crystal, system, theory, remark, result
gaseous Hf(MeCp)(NMe2)2⁻, "singlet, anion of: bis(dimethylamido)(methylcyclopentadienyl)hafnium", ωB97X-D3(BJ), more diffuse functions might bind the anion more, smallest hafnium–carbon internuclear separation (central atom to ligand) 2.375 angstrom; longest Hf–C distance from the central atom to a ligand 2.599 angstrom; Hf–N interatomic distance (central atom to ligand) 2.098 angstrom; smallest MeCp-Hf-N angle 115 degrees; largest MeCp-Hf-N angle 132 degrees; ∠N–Hf–N 113 degrees
gaseous HfCpMe3⁺, "doublet, cation of: (cyclopentadienyl)trimethylhafnium", ωB97X-D3(BJ), -, smallest hafnium–carbon internuclear separation (central atom to ligand) 2.179 angstrom; longest Hf–C distance from the central atom to a ligand 2.521 angstrom; ∠C–Hf–C 103 degrees; smallest C–Hf–Cp(centroid) angle 114 degrees; θ_max(C–Hf–Cp) 119 degrees
gaseous HfCp2H⁺, "singlet, cation of: bis(cyclopentadienyl)hydridohafnium", ωB97X-D3(BJ), -, smallest hafnium–carbon internuclear separation (central atom to ligand) 2.434 angstrom; longest Hf–C distance from the central atom to a ligand 2.455 angstrom; Hf–H interatomic distance (central atom to ligand) 1.822 angstrom; angle at Hf between the Cp ring centers 140 degrees; angle at Hf between the Cp ring center and H 104 degrees
gaseous HfCp2(OMe)2⁺, "doublet, cation of: bis(cyclopentadienyl)dimethoxohafnium", ωB97X-D3(BJ), -, smallest hafnium–carbon internuclear separation (central atom to ligand) 2.467 angstrom; longest Hf–C distance from the central atom to a ligand 2.705 angstrom; Hf–O interatomic distance (central atom to ligand) 1.907 angstrom; angle at Hf between the Cp ring centers 119 degrees; Cp-Hf-O angle (min.) 105 degrees; max ∠(Cp–Hf–O) 113 degrees